Simulation summary

r2SCAN gives the N_O-V_O associate in hexagonal La₂O₃ (space group P3̄m1, #164) (charge state -1, on the O site with 6 La neighbors at 2.73 Å and the O site with 4 La neighbors at 2.37–2.45 Å) (remark: leaves out electrons in basins with no nucleus) an avg. Bader charge (2 La sites, 2.0 Å from defect center) of 1.88 e, a Bader charge on a single La atom at 2.9 Å from the defect centre of 1.94 e, an avg. Bader charge (2 O sites, 3.2 Å from defect center) of -1.38 e, a Bader charge on a single O atom at 3.3 Å from the defect centre of -1.44 e, a Bader charge on a single La atom at 3.4 Å from the defect centre of 2.01 e and a Bader charge on a single La atom at 3.5 Å from the defect centre of 1.91 e.